{"formula": "MgHg3Se4", "sg": "Pc", "case": "+1% uniaxial strain along [001]", "xc": "DFT (r2SCAN)", "remark": "doubtful: the gap is so narrow that the bands may be crossed or inverted", "theoretical smallest direct gap [eV]": 0.103}
{"formula": "GaInLi2Te4", "sg": "I-42m", "xc": "hybrid DFT (HSE06)", "remark": "doubtful: it includes the strain energy of another functional's geometry", "energy of formation [eV per atom]": -0.75}
{"formula": "AuSbTe2", "sg": "Cmmm", "xc": "DFT (PBEsol)", "lattice constant a [Å]": 5.912, "lattice constant b [Å]": 8.378, "lattice constant c [Å]": 4.217, "density [g/cm³]": 9.124, "mean distance to the nearest neighbour [Å]": 2.886}
{"formula": "Ni3Sn4", "sg": "C2/m", "case": "-1.2% uniaxial strain along [100]", "xc": "DFT (PBEsol)", "theoretical band gap [eV]": 0.00, "measured": "unstrained Ni3Sn4 (C2/m): band gap 0 eV (metallic, no gap)"}
{"formula": "AgCs2Br7", "sg": "I4/mmm", "xc": "DFT-LDA", "remark": "doubtful: the gap is so narrow that the bands may be crossed or inverted", "theoretical smallest direct gap [eV]": 0.145}
{"formula": "V2MoGe2", "sg": "P4/mbm", "xc": "AM05", "energy of formation [eV per atom]": -0.22}
{"formula": "Cu3Nb", "sg": "Fm-3m", "xc": "PET-OMAD-S (machine-learned potential)", "bulk modulus [GPa]": 165}
{"formula": "Cu2Pd3Sr", "sg": "P6/mmm", "xc": "SCAN", "energy of formation [eV per atom]": -0.40}